compound; space group; functional; result
CaCuCrTe3; P2_1/m; r²SCAN+rVV10; "dNN(Cu–Cu) 2.58 Å; nearest-neighbour bond length d(Cu–Te) 2.64 Å; nearest-neighbour bond length d(Cr–Te) 2.74 Å; nearest-neighbour bond length d(Ca–Te) 3.18 Å"
Y4SbPS2; P2/m; DFT-r2SCAN; "unscreened plasma frequency 3.99 eV; Fermi-surface rms average of vF 6.54 ×10⁵ m/s; electrical resistivity times electron MFP 21.1 ×10⁻¹⁶ Ω m²; plasma frequency along the direction where it is lowest 3.63 eV; largest principal plasma frequency 4.34 eV; product of resistivity and electron mean free path along the most favourable axis 18.4 ×10⁻¹⁶ Ω m²"
NbPd6Ga; P4/mmm; DFT-r2SCAN; "shear modulus of elasticity 81.5 GPa; Young's modulus E 214 GPa; Poisson's ratio σ 0.31; volumetric mass density 11.1 g/cm³; hydrostatic bulk modulus 193 GPa; elastic anisotropy index Aᵁ 0.33"
EuZr(BO3)2; R-3; DFT-r2SCAN; V/N 12.2 Å^3/atom
Sr4MgRu3O12; Im-3m; DFT-r2SCAN; magnetic moment per atom 0.00 Bohr magnetons per atom
La4P2SeCl; P2/m; r²SCAN+rVV10; "interband part of Im ε(ω) at a photon energy of 3 eV 4.2; interband part of Im ε(ω) at a photon energy of 5 eV 7.1"
TiAu8Zn2; C2/m; DFT-r2SCAN; D(EF) 0.39 per eV per atom
Co2Ni2Ir; C2/m; DFT-r2SCAN; "ρ × λ (worst axis) 10.2 ×10⁻¹⁶ Ω m²; current spin polarisation P 29 %"
uranium boron carbide; Cmcm; DFT-r2SCAN; "stiffness coefficient c11 349 GPa; stiffness coefficient c12 80.5 GPa; stiffness coefficient c13 142 GPa; stiffness coefficient c22 431 GPa; stiffness coefficient c23 61.6 GPa; stiffness coefficient c33 336 GPa"
TaWPd6; Pmm2; DFT-r2SCAN; "400–700 nm absorption cross section per volume of a sphere in water in the small-particle limit 8.5 μm²/μm³; 700–1350 nm absorption cross section per volume of a sphere in water in the small-particle limit 3.2 μm²/μm³"
TaCuGa; Amm2; DFT-r2SCAN; "5d orbital population per Ta atom (occupied states) 4.1; band center ε_5d − EF of occupied Ta states -1.87 eV; 3d orbital population per Cu atom (occupied states) 9.6; band center ε_3d − EF of occupied Cu states -3.47 eV; 4s orbital population per Ga atom (occupied states) 1.0; band center ε_4s − EF of occupied Ga states -7.58 eV"
Y2Ir3AlSi4; P-4m2; DFT-r2SCAN; "spectral width of the hyperbolic regime 0.00 eV; average interband ε₂ between 800 and 2500 nm 33"
hexagonal potassium lithium sulphate; -; DFT-r2SCAN; "B/G 1.97; P-wave velocity VP 5.27 km/s; transverse wave speed cT 2.90 km/s; average sound speed v_avg 3.23 km/s; Debye temperature (ΘD) 399 K; theoretical minimum κL 1.1 W m-1 K-1"
Cs2KIF8; I-4m2; DFT-r2SCAN; "electron DOS mass mde 11 mₑ; Nc at 300 K 9.7e+20 per cm³; E_CB2 − E_CB1 0.01 eV; mh 12 mₑ; m*_DOS,h 19 mₑ; effective DOS Nv (T = 300 K) 2.1e+21 per cm³"
MnFe3B4; Pmm2; DFT-r2SCAN; D(EF) 0.42 per eV per atom
Ti2Ni2GeSb; I-42d; DFT-r2SCAN; "reflectivity at 450 nm 53 %; reflectivity at 550 nm 50 %; reflectivity at 633 nm 49 %; reflectivity at 650 nm 48 %"